Simulation summary

1. Sc3RhPd2Al3 (P-62m, no. 189): r2SCAN ΔH_f -0.89 eV/atom
2. α-SnO (P4/nmm): r²SCAN+U ΔH_f -1.44 eV/atom; vs observed: formation enthalpy -285.8 kJ/mol (298 K)
3. BaCaCo2O5 (P4mm, no. 99): r²SCAN+U ΔH_f -2.04 eV/atom
4. CsGe (C2/c, no. 15): r2SCAN ΔH_f -0.31 eV/atom